TiO₂ (structure type α-PbO₂) with C-for-Ti substitution at a level of 1 C per 16 f.u., cell relaxed at zero pressure
functional: PBEsol
remark: the same calculation in r2SCAN+rVV10 missed its lab check; these methods wrongly put other TiO2 phases below rutile; the α-PbO2-type cell's phonons weren't tested
E − E_rutile: -5.3 meV per formula unit

bismuth- and fluorine-doped TiO₂ of the α-PbO₂ type (1 Bi in place of titanium and 1 F in place of oxygen in 16 formula units), most favorable arrangement found, no external stress
functional: HSE06 on r²SCAN+rVV10 geometries
remark: the same calculation in r2SCAN+rVV10 missed its lab check; the rutile cell can't hold a distortion that may lower it; these methods wrongly put other TiO2 phases below rutile; the α-PbO2-type cell's phonons weren't tested
E − E_rutile: -17.3 meV per formula unit

TiO₂:V (anatase, 4 V in place of Ti plus 1 vacant Ti site per 16 f.u.), most favorable arrangement found, no external stress
functional: HSE06 on r²SCAN+rVV10 geometries
remark: the same calculation in r2SCAN+rVV10 missed its lab check; these methods wrongly put other TiO2 phases below rutile
E − E_rutile: -95.6 meV per formula unit

α-PbO₂-type TiO₂ with 3 V and 1 Li both substituting for Ti per 16 formula units, most favorable arrangement found, no external stress
functional: LDA
remark: the same calculation in r2SCAN+rVV10 missed its lab check; these methods wrongly put other TiO2 phases below rutile; the α-PbO2-type cell's phonons weren't tested
E − E_rutile: -23.2 meV per formula unit

α-PbO₂-type TiO₂ with 1 Mg and 1 W both substituting for Ti per 16 formula units, most favorable arrangement found, no external stress
functional: r²SCAN+rVV10
remark: this method missed its lab check; these methods wrongly put other TiO2 phases below rutile; the α-PbO2-type cell's phonons weren't tested
E − E_rutile: -8.4 meV per formula unit